Calculated properties

We ran RPBE on r2SCAN geometries on a primary Mo recoil in molybdenum disulphide (2H polytype, bonded to 6 S, 150-atom cell at 0 K, at r2SCAN+rVV10's lattice, kicked about 3° off the line of one of its bonds, towards that neighbour, 3° from pointing at a bonded neighbour, 130° from the c axis, on a line that passes 0.1 Å from the S atom 2.4 Å ahead, one trajectory after a recoil of 17.2 eV) (remark: not checked against measurements) and found that its potential energy over the perfect crystal's (at the trajectory's highest frame) is 14.21 eV.
When an O atom (bonded to 1 In, 1 Ga and 2 Zn; 2.90 Å from the defect) (the higher in shift of 2 such) at an O vacancy (charge 0; the missing O was bonded to 1 In, 1 Ga and 1 Zn; nearest metals Ga at 1.5 Å, Zn at 1.6 Å, In at 2.2 Å, Zn at 3.3 Å and Zn at 3.4 Å) in a-In–Ga–Zn–O with cation ratio In:Ga:Zn = 2:1:2 is calculated with r²SCAN (remark: not checked against measurements; a learned potential made the glass; with the core hole its sign may differ), the initial-state O 1s binding-energy shift (relative to its element's mean in the defect-free film) is 0.37 eV and the initial-state O 1s binding-energy shift (relative to the same atom without the defect) is -0.01 eV.
When the fragmentation of surface-bound Al(CH3CH(CH2)CH3)(acac) into Al(CH3CH(CH2)CH3) and acetylacetonate adsorbates on CoAl(110) terminated by aluminum and cobalt (acac: acetylacetonate) is calculated with RPBE//rev-vdW-DF2 (remark: this method puts whole depositions too far uphill; the program warned about an electronic state), the reaction energy (each species adsorbed separately) is 0.37 eV.
We ran HSE06 on r2SCAN+rVV10 geometries on monoclinic (P21/c) Hf0.5Zr0.5O2 with La on 6.25% of the cation sites and compensating vacancies on 1.56% of the O sites (stress-free, one quasi-random Hf15Zr15La2O63 cell) (remark: not checked against measurements) and found that its highest filled level relative to the polar Pca21 phase's (aligned at the anions) is -0.01 eV and its lowest empty level relative to the polar Pca21 phase's (aligned at the anions) is 0.01 eV.
We ran r2SCAN+rVV10 on wurtzite AlN with Ca on 8.33% of the cation sites and Ge on 8.33% of the cation sites (stress-free, one quasi-random Al40Ca4Ge4N48 cell) (remark: this method missed its lab check) and found that its optical permittivity perpendicular to c is 4.45 and its optical permittivity along c is 4.62.
When the bound F–vacancy pair, with the vacancy on the Nb site, in niobium trialuminide in No. 139 (F coordination: 2 Al, incl. E_f(V_Nb) vs. elemental Nb, F source: F2 gas) is calculated with PBEsol on rescaled r2SCAN geometries (remark: not checked against measurements), the solution energy (without zero-point energy) is -0.44 eV and the solution energy (with zero-point energy from r2SCAN) is -0.43 eV.
We ran optB88-vdW//r2SCAN+rVV10 on the reaction Mo(PhEt)2 → Mo(PhEt)* + PhEt* (Mo(PhEt)2 = bis(ethylbenzene)molybdenum) at a full inhibitor layer of butanethiol (bound by BuSH → C4H9S* + ½ H2; 5.6 per nm²) on clean TiN(100) surface (cell footprint 1.78 nm²) (remark: not checked against measurements; a structure isn't fully relaxed; from a constrained structure, not a true saddle; its electronic state is in doubt; the inhibitors move aside, over an unknown barrier; the reference layer relaxed to a lower form) and found that its activation barrier (from the adsorbed state) is 10.02 eV.
When the aqueous-phase hydrolysis of the Si-O linkage by water in the Si(OH)F2-OSi(OH)3 cluster representing SiO2 (in neat water with 3 additional explicit waters, associative route) is calculated with r2SCAN-D4/SMD//B3LYP-D4 (remark: this method missed its lab check; the change with temperature is unreliable), the log10 of the Eyring rate per bond in s⁻¹ (80 °C, in pure water) is 6.4 and the log10 of the Eyring rate per bond in s⁻¹ (160 °C, in pure water) is 6.1.
We ran optB88-vdW//rev-vdW-DF2 on the reaction TaNI* + H* → TaN* + HI* on N-terminated ε-TaN(10-11) (remark: the same calculation in rev-vdW-DF2 missed its lab check; only an estimate, as no saddle converged) and found that its activation barrier from the separately adsorbed reactants is 2.72 eV.
We ran r2SCAN+rVV10 on an F atom (in BF2; bonded to B; one of 2 alike) of reacted BF3 (split into BF2 (on O) and F (on Si)) on dehydrated amorphous SiO2 with strained, exposed Si sites and 1.4 free OH/nm² (adsorption density 0.69 nm⁻²) (remark: one small patch, and a learned potential made the glass; the surface is metastable, as it has a lower form; other products may be lower) and found that its bond length F-B is 1.32 Å and its height above the adsorbate-free surface's top heavy atom is -0.9 Å.
When the reaction O-H* + SiPh(OMe)3 → O-SiPh(OMe)2* + MeOH (SiPh(OMe)3 = trimethoxy(phenyl)silane) on a-Al2O3 slab with 7.2 surface OH per nm² (2.22 nm² slab cell, gas phase at 10 Pa) is calculated with transition-state theory on HSE06-D3(BJ)//r2SCAN+rVV10 (remark: r2SCAN+rVV10 missed its lab check on sticking probabilities; a higher saddle may lie on the way; a lower path may exist; an unconfirmed saddle; one patch of a glass that a learned potential made; the saddle may be that of another motion; the slab has a lower form; with estimated vibrations), the log10 of the net rate per site in s⁻¹, ignoring competing reactions (150 °C) is 4.3, the log10 of the net rate per site in s⁻¹, ignoring competing reactions (250 °C) is 4.2, the log10 of the net rate per site in s⁻¹, ignoring competing reactions (350 °C) is 4.2 and the log10 of the net rate per site in s⁻¹, ignoring competing reactions (450 °C) is 4.1.
We ran r2SCAN-D4//ωB97X-D3(BJ) on the gas-phase dissociative ionization e⁻ + Hf(vinyl)Cl3 → Hf(vinyl)Cl2⁺ + Cl + 2 e⁻ (remark: not checked against measurements) and found that its thermochemical threshold energy at 0 K is 12.18 eV.
We ran scalar-relativistic PBE0 on a two-atom system of uncharged Kr and I in free space (lowest-lying state found, classical elastic scattering, repulsive part of the interaction, vs. relative kinetic energy) (remark: not checked against measurements) and found that its momentum-transfer cross section (at 100 eV) is 5.66 Å², its momentum-transfer cross section (at 300 eV) is 3.42 Å², its momentum-transfer cross section (at 1000 eV) is 1.85 Å² and its momentum-transfer cross section (at 3000 eV) is 0.963 Å².
We ran rev-vdW-DF2//r2SCAN+rVV10 on bis(cyclopentadienyl)dihydridomolybdenum adsorbed on a full inhibitor layer of acetic acid (bound by AcOH → C2H3O* + O* + ½ H2; 3.9 per nm²) on bare Mo(110) (1.54 nm² cell) (remark: not checked against measurements) and found that its molecular adsorption energy (negative if bound) is 0.03 eV.
When Se incorporated on the O sublattice in monoclinic hafnia in No. 14 (charge 0, on the O site with 3 Hf at 2.04 to 2.14 Å, atom: O with 4 Hf at 2.06 to 2.26 Å, 4.3 Å from the defect) is calculated with HSE06 ΔSCF on r2SCAN geometries (remark: such values missed their lab check), the core-level O 1s binding-energy shift (relative to the same site in the perfect crystal) is 0.35 eV and the core-level O 1s binding-energy shift (relative to the mean over O's sites in the perfect crystal) is 0.61 eV.
When P-4m2 Si3Ge with 3.8×10²⁰ Al atoms/cm³ occupying 3.12% of the Ge positions (ordered alloy, neutral dopants in a periodic supercell, undoped r2SCAN lattice parameters, without SOC) is calculated with TASK on r2SCAN geometries (remark: not checked against measurements), the Fermi level below the valence band edge is 0.202 eV and the Fermi level below the conduction band edge is 0.925 eV.